Computed values

Within HSE06 on r²SCAN geometries, a Ga atom (bonded to 4 O at 1.82 to 1.89 Å) (the lower in coupling of 2 such) in amorphous InGaZnO4 with a low mass density of 5.53 g cm⁻³ (pristine structure from quench run 6) (remark: such values missed their lab check; a learned potential made the glass; the sign means little, as η is near 1) is found to have a quadrupole coupling C_Q of ⁷¹Ga of 14.4 MHz.